compound & space group & case & functional & remark & ΔEf [eV] \\
\hline
ordered W0.75Mo0.25S2 & P-6m2 & neutral V_W (site 2 of 2), supercell size: 36 atoms, reference: pure elements & rVV10 & - & 5.15 \\
BiSb3Se2Te4 & Cm & neutral V_Te (site 4 of 4), supercell size: 30 atoms, reference: pure elements & PBE+D3 & doubtful: it includes the strain energy of another functional's geometry & 1.51 \\
ordered Zn0.75Cd0.25As2 & C222 & neutral V_As (next to 2 As, 1 Cd and 1 Zn), supercell size: 24 atoms, reference: pure elements & GGA-PBEsol & - & 1.38 \\
Al4Hf2C5 & R-3m & neutral V_C (next to 6 Hf), supercell size: 33 atoms, reference: pure elements & GGA-PBE & - & 1.52 \\
Tl3ClBr2 & P-6m2 & neutral Tl_i, -2.4% biaxial strain in the (0001) plane of the ordered structure, 24-atom supercell, referenced to the pure elements & GGA-PBE & - & 1.12 \\
beta-Si3N4 & - & neutral H_i, in the silicon-rich limit, using a cell of 28 atoms & SevenNet-l3i5 (machine-learned potential) & - & 1.22 \\
W2MoSi6 & Fmmm & neutral H_i, supercell size: 27 atoms, reference: pure elements & GGA-PBE & - & 1.48 \\
In5AlP2As4 & Pm & neutral V_In (site 4 of 5), supercell size: 24 atoms, reference: pure elements & r²SCAN+D3(BJ) & doubtful: it includes the strain energy of another functional's geometry & 4.38 \\